DFT results

Calculations on a surface Zn atom (bonded to 4 O; 2.6 Å below the adsorbate-free surface's top heavy atom) beside the adsorbed product of the step O-H* + O-AlEt2* → (O)2AlEt* + C2H6 (earlier: AlEt3 monomer binds at O-H and loses Et as C2H6) on amorphous InGaZnO4 surface at a coverage of 6.9 OH per nm² (coverage 0.86 per nm²) with r2SCAN ΔSCF on r2SCAN+rVV10 geometries (remark: its lab check passed, but had no case like this; one small patch, and a learned potential made the glass; the surface is metastable, as it has a lower form; its calibration, in a metal, may not carry over; the product may have lower forms) yield a binding energy Eb of the zinc 2p3/2 level with respect to the vacuum level of the surface without adsorbates (calibrated to one measured line) of 1025.95 eV.
Calculations on a surface Zn atom (bonded to O and 2 F, and to N of the adsorbate; 0.2 Å below the adsorbate-free surface's top heavy atom) beside intact adsorbed pyridine on fluorinated wurtzite ZnO(10-10), with 11.9 F per nm² (coverage 0.75 per nm²) with HSE06 ΔSCF on r2SCAN+rVV10 geometries (remark: its lab check passed, but had no case like this; the surface is metastable, as it has a lower form; its calibration, in a metal, may not carry over; a bond of the surface opens) yield a binding energy Eb of the zinc 2p3/2 level with respect to the vacuum level of the surface without adsorbates (calibrated to one measured line) of 1028.56 eV.